Ag2SrSnCl6 (R3); r2SCAN+D3(BJ); static dielectric constant ε0 12
CdBe4S2Se3 (Imm2); r²SCAN; static dielectric constant ε0 9
InAlSTe (Pm), -1% biaxial strain in the (001) plane; GGA-PBEsol; static dielectric constant ε0 23
K2BeGeTe4 (I-4); r²SCAN; static dielectric constant ε0 12
RbAgF2 (R-3m); GGA-PBEsol; static dielectric constant ε0 4
YAgSe2 (P2/m); r²SCAN; static dielectric constant ε0 14
CsNa2BiBr6 (R3), +2.4% biaxial strain in the (0001) plane; r2SCAN+D4; static dielectric constant ε0 9
CuGaC4PN3 (R3m); GGA-PBEsol; static dielectric constant ε0 4
SrCa4O5 (C2/m), -1.6% biaxial strain in the (001) plane; GGA-PBEsol; static dielectric constant ε0 17
Sr4Se3Te (I4/mmm); GGA-PBEsol; static dielectric constant ε0 12
CaTiV2O8 (I-4m2); GGA-PBEsol; static dielectric constant ε0 38
Cu2CaCl4 (P-42m); r2SCAN+D3(BJ); static dielectric constant ε0 7
Li2BaTiO4 (I-42m); GGA-PBEsol; static dielectric constant ε0 11
NaInSe2 (P-3m1); r²SCAN; static dielectric constant ε0 15
tetragonal zircon BiVO4; r²SCAN (remark: doubtful: two programs disagree under PBEsol); static dielectric constant ε0 51; vs experiment: BiVO4 (C2/c): static permittivity 68 (ceramic, microwave frequency)
CsNa2LaBr6 (R3); r²SCAN; static dielectric constant ε0 6
BeZn3Te4 (P-43m), +1.5% biaxial strain in the (111) plane; GGA-PBEsol; static dielectric constant ε0 11
Ga2Al3P4As (Imm2), +2.4% biaxial strain in the (010) plane; r2SCAN+D4; static dielectric constant ε0 11
Cs3Au2Br (P4/mmm); r²SCAN; static dielectric constant ε0 8
Mg2YSbO6 (R-3); r²SCAN; static dielectric constant ε0 11
YCuOSe (P4/nmm), at 2.5 GPa; r²SCAN; static dielectric constant ε0 17
Al5As4Sb (R3m); GGA-PBEsol (remark: doubtful); static dielectric constant ε0 12
Mg3Zn3S2Se4 (Cm); GGA-PBEsol; static dielectric constant ε0 8
Li2LaGaO4 (I-42m); r²SCAN; static dielectric constant ε0 14
BaSeI (Immm); GGA-PBEsol; static dielectric constant ε0 8
RbHgInF6 (P312), on the lattice of RbHgScF6; GGA-PBEsol; static dielectric constant ε0 6
RbKNa2S2 (P4mm); r²SCAN; static dielectric constant ε0 8
Ba2ZnNAs (P21/m); GGA-PBEsol (remark: doubtful); static dielectric constant ε0 27
AuAlSe2 (P2/c); GGA-PBEsol (remark: doubtful); static dielectric constant ε0 15
Y3CuSnS7 (P63), +1% biaxial strain in the (0001) plane; GGA-PBEsol; static dielectric constant ε0 17
BaB2ZrS3O3 (P1); r²SCAN; static dielectric constant ε0 12
CsTl2NbTe4 (I-42m); r²SCAN; static dielectric constant ε0 15